When orthorhombic Co5FeMnPt (space group Pmmm) (ε_[010] = -1%, uniaxial) is calculated with DFT-PBE, the net magnetic moment μ is 1.76 μB/atom.
When orthorhombic AlAs3Ga2 (space group Imm2) is calculated with HSE06@PBE, the calculated min. direct gap is 1.378 eV.
We ran DFT-PBEsol on monoclinic BiO10Sb2Ta (space group Pm) (remark: doubtful: it includes the strain energy of another functional's geometry) and found that its formation energy per atom is -1.27 eV atom⁻¹.
We ran AM05 on HfZrO4 (space group P-4m2) (+2.25% shear strain between [110] and [001]) and found that its me* is 0.82 m_e.